1. GaZr4Se4S4 (space group F-43m), (100)-oriented surface: RPBE (remark: on (100), nearest to Zr) RPBE energy of CO2 fragments coadsorbed on neighboring sites 0.37 eV